Simulation summary

1. HgSnBiAs [I212121, No. 24]: HISS+SOC calculated band gap 0.00 eV
2. Nb3C2 [C2/m, No. 12]: HISS+SOC calculated band gap 0.00 eV
3. Li2Hg2PSb [R3m, No. 160]: rSCAN calculated band gap 0.00 eV
4. La2Sc4In3Ga3 [I4/mmm]: DFT-LDA calculated band gap 0.00 eV
5. MgIn2SnAs4 [I-42m]: HSE calculated band gap 0.84 eV
6. ZrTi3S7Se [P3m1, No. 156], on the lattice of ZrSn3S7Se: HSE calculated band gap 0.86 eV
7. Li2Ba2SbBi [P-6m2, No. 187]: optB88-vdW calculated band gap 0.70 eV
8. Zn2LaAs2 [P-3m1, No. 164]: HSE12 calculated band gap 0.00 eV
9. In2PBi [P3m1, No. 156], on the lattice of In2PSb: DFT-LDA calculated band gap 0.00 eV
10. ordered In0.75Ga0.25N [I-42m, No. 121]: HSE calculated band gap 0.93 eV
11. YScCTe [P63mc, No. 186]: HSE calculated band gap 0.00 eV
12. galena (PbS) [Fm-3m]: HSE calculated band gap 0.87 eV; vs expt.: band gap = 0.41 eV (direct)